Calculated properties

Q: What does rev-vdW-DF2//r²SCAN+rVV10 give for the etch step *Hf + *OH + HF(g) + H2O(g) → *Hf-F + H2O(g) + H2O(g) (HF turning OH into H2O, with H2O as the proton's relay) on hydroxylated m-HfO₂(-111) with 2.3 terminal and 2.3 bridging OH/nm² (in-plane supercell area: 1.31 nm2) (remark: not checked against measurements; a better way to the gas may need less)?
A: The desorption energy of both gaseous products is 2.21 eV.

Task: estimate the ωB97M-V//r²SCAN+rVV10 result for the etch step (*O)3Si(OH) + HF(g) + MeOH(g) → (*O)3SiF + CH3OH(g) + H2O(g) (HF replacing OH, with MeOH as the proton's relay) on a-SiO₂ with 4.1 OH/nm² (initial Si site coordination: 4 O at 1.59/1.61/1.64/1.65 Å, A_cell = 1.45 nm²) (remark: not checked against measurements; a better way to the gas may need less; one patch of a glass that a learned potential made; one site of one small amorphous model; the surface is metastable, as it has a lower form).
Answer: desorption energy of both gaseous products 0.81 eV